Computed values

When an O vacancy in bixbyite Y2O3 (μ_tot(q = +2) = 0 μB, μ_tot(q = +1) = 1 μB) is calculated with DD-r2SCAN (remark: such values missed their lab check), the structural relaxation energy of the q = +2 state from the atomic positions of the q = +1 state is 1.05 eV, the Huang–Rhys factor S for relaxation in charge state +2 from the geometry of charge state +1 is 29, the ħΩ (charge +2, +2/+1 configuration coordinate) is 31 meV, the structural relaxation energy of the q = +1 state from the atomic positions of the q = +2 state is 1.08 eV, the Huang–Rhys factor S for relaxation in charge state +1 from the geometry of charge state +2 is 29 and the ħΩ (charge +1, +2/+1 configuration coordinate) is 32 meV. We ran HSE06 on F incorporated on the O sublattice next to the H interstitial in monoclinic HfO2 (P21/c, no. 14) (O site type: 3 × Hf at mean 2.08 Å, spin polarization 0 μB at q = +2 and 1 μB at q = +1) (remark: one charge is never the lowest (negative U); the pair isn't bound at some charges; from an extrapolated curve; such values missed their lab check) and found that its structural relaxation energy of the q = +1 state from the atomic positions of the q = +2 state is 0.91 eV and its Huang–Rhys factor S for relaxation in charge state +1 from the geometry of charge state +2 is 25. We ran r2SCAN on Rh incorporated on the Zr sublattice in monoclinic ZrO2 (P21/c, no. 14) (total magnetization (μB): 1 for q = -4, 0 for q = -5, metastable minimum for q = -4) (remark: one charge is never the lowest (negative U); it has rearranged away from the named sites; a lower electronic state was found; such values missed their lab check) and found that its structural relaxation energy of the q = -4 state from the atomic positions of the q = -5 state is 1.03 eV and its structural relaxation energy of the q = -5 state from the atomic positions of the q = -4 state is 1.51 eV. When Ni incorporated on the Si sublattice in 3C-SiC (F-43m, no. 216) (μ_tot(q = +1) = 1 μB, μ_tot(q = 0) = 2 μB) is calculated with r2SCAN (remark: such values missed their lab check), the structural relaxation energy of the q = +1 state from the atomic positions of the q = 0 state is 0.22 eV and the structural relaxation energy of the q = 0 state from the atomic positions of the q = +1 state is 0.24 eV. When B incorporated on the Ga sublattice in wurtzite GaN (P63mc, no. 186) (μ_tot(q = +1) = 1 μB, μ_tot(q = 0) = 0 μB) is calculated with r2SCAN (remark: one charge would lose its carrier to a band; from an extrapolated curve; such values missed their lab check), the structural relaxation energy of the q = +1 state from the atomic positions of the q = 0 state is 0.91 eV and the Huang–Rhys factor S for relaxation in charge state +1 from the geometry of charge state 0 is 25. We ran r2SCAN on Au on Si's site in alpha-quartz SiO2 (P3221) (net spin 0 μB at charge -1 and 1 μB at charge -2) (remark: a lower electronic state was found; such values missed their lab check) and found that its structural relaxation energy of the q = -1 state from the atomic positions of the q = -2 state is 1.71 eV and its structural relaxation energy of the q = -2 state from the atomic positions of the q = -1 state is 2.16 eV. When a substitutional S atom next to the N interstitial in diamond cubic Si (μ_tot(q = +1) = 0 μB, μ_tot(q = 0) = 1 μB) is calculated with HISS (remark: depends on the cell's size; such values missed their lab check), the structural relaxation energy of the q = +1 state from the atomic positions of the q = 0 state is 0.03 eV, the Huang–Rhys factor S for relaxation in charge state +1 from the geometry of charge state 0 is 0.95, the ħΩ (charge +1, +1/0 configuration coordinate) is 30 meV, the structural relaxation energy of the q = 0 state from the atomic positions of the q = +1 state is 0.02 eV, the Huang–Rhys factor S for relaxation in charge state 0 from the geometry of charge state +1 is 0.84 and the ħΩ (charge 0, +1/0 configuration coordinate) is 27 meV. We ran DD-r2SCAN on the C interstitial in sapphire (Al2O3) (μ_tot(q = 0) = 0 μB, μ_tot(q = -1) = 1 μB) (remark: a lower electronic state was found; such values missed their lab check) and found that its structural relaxation energy of the q = 0 state from the atomic positions of the q = -1 state is 1.83 eV, its Huang–Rhys factor S for relaxation in charge state 0 from the geometry of charge state -1 is 31, its ħΩ (charge 0, 0/-1 configuration coordinate) is 53 meV, its structural relaxation energy of the q = -1 state from the atomic positions of the q = 0 state is 1.81 eV, its Huang–Rhys factor S for relaxation in charge state -1 from the geometry of charge state 0 is 29 and its ħΩ (charge -1, 0/-1 configuration coordinate) is 55 meV. When the C interstitial in monoclinic Ga2O3 (μ_tot(q = -1) = 1 μB, μ_tot(q = -2) = 0 μB) is calculated with HSE06 (remark: such values missed their lab check), the structural relaxation energy of the q = -1 state from the atomic positions of the q = -2 state is 1.18 eV, the Huang–Rhys factor S for relaxation in charge state -1 from the geometry of charge state -2 is 24, the ħΩ (charge -1, -1/-2 configuration coordinate) is 42 meV, the structural relaxation energy of the q = -2 state from the atomic positions of the q = -1 state is 1.25 eV, the Huang–Rhys factor S for relaxation in charge state -2 from the geometry of charge state -1 is 24 and the ħΩ (charge -2, -1/-2 configuration coordinate) is 47 meV. We ran HISS on Os incorporated on the Si sublattice in β-Si3N4 (total magnetization (μB): 2 for q = -4, 1 for q = -5, metastable minimum for q = -4) (remark: one charge is never the lowest (negative U); an unsure charge correction; such values missed their lab check) and found that its structural relaxation energy of the q = -4 state from the atomic positions of the q = -5 state is 0.75 eV, its Huang–Rhys factor S for relaxation in charge state -4 from the geometry of charge state -5 is 14, its ħΩ (charge -4, -4/-5 configuration coordinate) is 42 meV, its structural relaxation energy of the q = -5 state from the atomic positions of the q = -4 state is 0.78 eV, its Huang–Rhys factor S for relaxation in charge state -5 from the geometry of charge state -4 is 15 and its ħΩ (charge -5, -4/-5 configuration coordinate) is 44 meV. We ran HSE06 on an oxygen–zinc divacancy in InGaZnO4 (P2/m, no. 10) (cation-ordered cell, O site with 2 Ga + 2 Zn neighbours and average bond length 1.99 Å, M = 1 μB at charge +1, M = 0 μB at charge 0) (remark: one charge is never the lowest (negative U); such values missed their lab check) and found that its structural relaxation energy of the q = +1 state from the atomic positions of the q = 0 state is 0.72 eV, its Huang–Rhys factor S for relaxation in charge state +1 from the geometry of charge state 0 is 20, its ħΩ (charge +1, +1/0 configuration coordinate) is 28 meV, its structural relaxation energy of the q = 0 state from the atomic positions of the q = +1 state is 1.08 eV, its Huang–Rhys factor S for relaxation in charge state 0 from the geometry of charge state +1 is 28 and its ħΩ (charge 0, +1/0 configuration coordinate) is 33 meV. When the Ge self-interstitial in zinc-blende Si0.5Ge0.5 (ordered alloy, total magnetic moment 0 μB for q = +2 and 1 μB for q = +1) is calculated with HISS (remark: one charge is never the lowest (negative U); such values missed their lab check), the structural relaxation energy of the q = +2 state from the atomic positions of the q = +1 state is 0.11 eV, the Huang–Rhys factor S for relaxation in charge state +2 from the geometry of charge state +1 is 6.7, the ħΩ (charge +2, +2/+1 configuration coordinate) is 17 meV, the structural relaxation energy of the q = +1 state from the atomic positions of the q = +2 state is 0.10 eV, the Huang–Rhys factor S for relaxation in charge state +1 from the geometry of charge state +2 is 6.1 and the ħΩ (charge +1, +2/+1 configuration coordinate) is 16 meV. When Mn incorporated on the La sublattice in hexagonal La2O3 (total magnetization (μB): 3 for q = +1, 4 for q = 0, metastable minimum for q = +1) is calculated with DD-r2SCAN (remark: one charge is never the lowest (negative U); may be a broken-symmetry spin state; such values missed their lab check), the structural relaxation energy of the q = +1 state from the atomic positions of the q = 0 state is 1.03 eV, the Huang–Rhys factor S for relaxation in charge state +1 from the geometry of charge state 0 is 38, the ħΩ (charge +1, +1/0 configuration coordinate) is 22 meV, the structural relaxation energy of the q = 0 state from the atomic positions of the q = +1 state is 1.17 eV, the Huang–Rhys factor S for relaxation in charge state 0 from the geometry of charge state +1 is 40 and the ħΩ (charge 0, +1/0 configuration coordinate) is 24 meV. When a substitutional Se atom in alpha-Ge (μ_tot(q = +2) = 0 μB, μ_tot(q = +1) = 1 μB) is calculated with r2SCAN (remark: such values missed their lab check), the structural relaxation energy of the q = +2 state from the atomic positions of the q = +1 state is 0.02 eV, the Huang–Rhys factor S for relaxation in charge state +2 from the geometry of charge state +1 is 0.96, the ħΩ (charge +2, +2/+1 configuration coordinate) is 21 meV, the structural relaxation energy of the q = +1 state from the atomic positions of the q = +2 state is 0.02 eV, the Huang–Rhys factor S for relaxation in charge state +1 from the geometry of charge state +2 is 0.93 and the ħΩ (charge +1, +2/+1 configuration coordinate) is 20 meV. We ran HSE06 on an As vacancy in ZB GaAs (μ_tot(q = +1) = 0 μB, μ_tot(q = 0) = 1 μB) (remark: one charge is never the lowest (negative U); such values missed their lab check) and found that its structural relaxation energy of the q = +1 state from the atomic positions of the q = 0 state is 0.39 eV, its Huang–Rhys factor S for relaxation in charge state +1 from the geometry of charge state 0 is 33, its ħΩ (charge +1, +1/0 configuration coordinate) is 11 meV, its structural relaxation energy of the q = 0 state from the atomic positions of the q = +1 state is 0.47 eV, its Huang–Rhys factor S for relaxation in charge state 0 from the geometry of charge state +1 is 38 and its ħΩ (charge 0, +1/0 configuration coordinate) is 12 meV. We ran r2SCAN on F on C's site in C (Fd-3m) (net spin 0 μB at charge +1 and 1 μB at charge 0) (remark: such values missed their lab check) and found that its structural relaxation energy of the q = +1 state from the atomic positions of the q = 0 state is 0.12 eV, its Huang–Rhys factor S for relaxation in charge state +1 from the geometry of charge state 0 is 1.9, its ħΩ (charge +1, +1/0 configuration coordinate) is 61 meV, its structural relaxation energy of the q = 0 state from the atomic positions of the q = +1 state is 0.14 eV, its Huang–Rhys factor S for relaxation in charge state 0 from the geometry of charge state +1 is 1.9 and its ħΩ (charge 0, +1/0 configuration coordinate) is 73 meV. When a vacancy of Hf in HfSiO4 (I41/amd) (net spin 1 μB at charge -1 and 0 μB at charge -2) is calculated with r2SCAN (remark: one charge is never the lowest (negative U); from an extrapolated curve; such values missed their lab check), the structural relaxation energy of the q = -1 state from the atomic positions of the q = -2 state is 0.59 eV and the Huang–Rhys factor S for relaxation in charge state -1 from the geometry of charge state -2 is 13.